According to r²SCAN, PbBa2Ge2 (P4/mbm) has a magnetic moment of 0.00 Bohr magnetons per atom.
At the r²SCAN level, Al5LiS8 (Pmma) shows a magnetic moment of 0.00 Bohr magnetons per atom.
At the r²SCAN level, Ag2Pd2Li (P63/mmc) shows a mean atomic volume of 15.4 A^3/atom.
According to r²SCAN, Ba3La2Te10 (I4/mmm) has a transparency bandwidth above the lowest plasmon energy of 0.00 eV, a width of the photon-energy range with indefinite permittivity of 1.21 eV, a CIELAB chroma C*ab of 32, a CIE 1976 lightness (L*) of 65, a CIELAB a* of 28 and a b* value of 14.
At the r²SCAN level, WO3 (P21/c) shows a density of 7.13 g/cm^3, an E_hull (compound itself excluded from the hull) of -47 meV/atom and a cohesive energy of the solid of 6.43 eV per atom. Experiment gives WO3 (triclinic, P-1) a density of 7.16 g/cm³ and a cohesive energy of 6.3084 eV per atom (0 K).
At the r²SCAN level, V2Ti2C3 (Cmmm) shows an E_f of -0.79 eV per atom.
At the r²SCAN level, Rb3Cs8O4 (P-3m1) shows a transparency bandwidth above the lowest plasmon energy of 0.00 eV, a width of the photon-energy range with indefinite permittivity of 0.63 eV, a CIELAB chroma C*ab of 30, a CIE 1976 lightness (L*) of 51, a CIELAB a* of -5 and a b* value of 30.
At the r²SCAN level, CoThSb (F-43m) (temperature: 300) shows a κL along c at 300 K (r2SCAN-BTE) of 4.26 W/m-K.